Simulation summary

[HSE] Mg₂AgAl [P6₃/mmc, #194] (remark: doubtful: it includes the strain energy of another functional's geometry): formation energy = -0.09 eV per atom
[r²SCAN] Sr₄MgO₅ [I4/mmm, #139]: formation energy = -2.86 eV per atom
[SevenNet-0 (machine-learned potential)] CaIrAlO₆ [P3̄1c, #163]: formation energy = -1.81 eV per atom
[DFT-LDA] LaPt₂Ga [P6₃/mmc, #194] (remark: doubtful: it includes the strain energy of another functional's geometry): formation energy = -0.94 eV per atom
[GGA-PBEsol] D03 Mn₃Ga (remark: not the ground state): formation energy = -0.01 eV per atom
[rMS-RPBEl] Sc2C [P-3m1]: formation energy = -0.47 eV per atom
[r2SCAN+D3(BJ)] TlGaSeTe [P-6m2]: formation energy = -0.30 eV per atom
[HSE] Rb₅AgO₂Te [P4/mmm, #123]: formation energy = -0.99 eV per atom
[DFT-LDA] NbCd3 [Pm-3m] (remark: doubtful: it includes the strain energy of another functional's geometry): formation energy = 0.11 eV per atom
[DFT-LDA] Ni₄Ag₃ [I4/mmm, #139] (remark: doubtful: it includes the strain energy of another functional's geometry): formation energy = 0.18 eV per atom
[vdW-DF] Ba2HfNbSe6 [P4/mmm] (remark: doubtful: it includes the strain energy of another functional's geometry): formation energy = -1.49 eV per atom
[HSE06+D3(BJ)] ZrSeTe [P6₃mc, #186] (remark: doubtful: it includes the strain energy of another functional's geometry): formation energy = -1.26 eV per atom
[RPA@r2SCAN] AlB₂P₂Sb [P3m1, #156]: formation energy = -0.12 eV per atom
[SCAN+rVV10] GaBiS4 [Cmmm]: formation energy = -0.05 eV per atom
[GGA-PBEsol] InGa₄As₄Sb [Cm, #8]: formation energy = -0.24 eV per atom
[GGA-PBEsol] ZrCu₂Sb [P6₃/mmc, #194]: formation energy = -0.21 eV per atom